DFT results

orthorhombic LaAg2 [Imma, no. 74] by PBE => density ρ 7.89 g/cm^3, E_coh per atom 3.40 eV per atom, density of states at the Fermi energy 0.86 per eV per atom
Li3Al2(PO4)3 [C2] by HSE06 => calculated smallest valence-to-conduction band separation at the same k-point 7.26 eV
monoclinic LuYSnI2 [P2/m, no. 10] by r2SCAN => magnetic moment 0.0 μ_B/atom
tetragonal ThMnRhSi2 [P4_2/mmc, no. 131] by r2SCAN => calculated bandgap 0.0 eV
triclinic BiAlBr6 [P-1, no. 2] by PBE => calculated bandgap 2.6 eV
monoclinic TaSbO3 [C2/m, no. 12] by r2SCAN+D4 => magnetic moment 0.0 μ_B/atom
orthorhombic BaAgO2Br [Cmcm, no. 63] by r2SCANh => E_f -1.5 eV per atom
tetragonal BaSc2OF6 [P4/mbm, no. 127] by r2SCAN => G 40 GPa, Young's modulus of elasticity 106 GPa